Formula; Case; Method; Remark; Isotropic hyperfine parameter a(⁶⁹Ga) [MHz]; ⁶⁹Ga anisotropic hyperfine parameter b (A∥ = a + 2b) [MHz]
wurtzite gallium(III) nitride; interstitial Ru (Ruᵢ), charge +1, spin 1/2, about Cs symmetry, nucleus: Ga with 4 N at 1.90 to 1.94 Å, 4.2 Å from the atom with the most spin; DD-PBE0 on HSE06 geometries; "this charge is never the stable one; the isotropic part lacks core polarization"; 220; 11.2